Simulation summary

## Ti4Zn3In in P4/mmm
r²SCAN results
bulk resistivity times mean free path along the axis where the product is largest: 53.0 ×10⁻¹⁶ Ω m²

## Zn2MnTe3 in Cc
r²SCAN results
antiferromagnetic-to-paramagnetic transition temperature: 28 K
mean-field ordering temperature: 133 K
Weiss temperature θ_W: -152 K

## tetragonal TbTi2Ga4 in I4/mmm
r²SCAN results
gallium 4p occupation number per atom: 2.3
DOS-weighted average of E − E_F over occupied Ga 4p states: -3.03 eV

## tetragonal Sc4AuZn3 in P4/mmm
r²SCAN results
imaginary part of the interband dielectric function at 3 eV: 10
imaginary part of the interband dielectric function at 5 eV: 7.3